Computed values

With vdW-DF3-opt2, we obtain for the (101) surface of TiNbGe (P4/nmm) (9.7 Å film) a vacuum work function of 3.6 eV.

With HSE, we obtain for a neutral N interstitial in TiNbW2N4 (Amm2) (24-atom cell, from the pure elements) (remark: doubtful: it includes the strain energy of another functional's geometry) a defect formation enthalpy ΔH_f of 4.0 eV.